## PtAl in P213, freestanding 1.22-nm-thick (100)-oriented thin film, 10 atomic layers, both faces Al/Pt-terminated and cut 0.92 Å above the next Al/Pt layer, with 4.2 O atoms/nm² adsorbed in an ordered layer on the top face
RPBE on rescaled r²SCAN geometries results
remark: not checked against measurements
E_ads per O atom (vs. ½ O2, negative = exothermic, ZPE excluded): -2.39 eV